Compound	Case	Method	q(Al) from Bader partitioning, first atomic layer [e]	q_Bader(Al), third atomic layer [e]	QTAIM charge of the Al atom in the fifth atomic layer [e]
adsorbate-free InP(111)A in its (2×2) phase	neutral Al atom on In's site, A = 1.80 nm² per surface cell	r2SCAN+rVV10	2.04	2.18	2.19